First-principles data

Ti2Si3 (space group P63/mmc), W substituting for Ti, 1 in 16 | PBEsol | DOS near E_F (about ±0.4 eV) 0.571 states/eV per atom
BaCuSn (space group P63/mmc) | optPBE-vdW | DOS near E_F (about ±0.4 eV) 0.725 states/eV per atom
Hf2VS3Se3 (space group P1), neutral S-on-Hf antisite (next to 4 S and 2 Se), 36-atom cell | rVV10 | DOS near E_F (about ±0.4 eV) 0.325 states/eV per atom | spin polarisation near the Fermi level 72.19 % | total magnetic moment per cell 4.023 μB | largest atomic spin magnetic moment 1.164 μB
tetragonal Ti₈N₄O (space group #115) | vdW-DF-cx | DOS near E_F (about ±0.4 eV) 0.605 states/eV per atom